Calculated properties

formula; space group; functional; longitudinal sound velocity vl (polycrystalline) [km/s]; polycrystalline shear wave velocity [km/s]; θD from elastic constants [K]; measured
rocksalt SnTe; #225; r²SCAN; 3.649; 2.189; 226.2; longitudinal speed of sound = 3.23 km/s (298 K), transverse speed of sound = 1750 m/s (ultrasonic pulse echo), Debye temperature = 130 K (calorimetric, thermodynamic Debye temperature)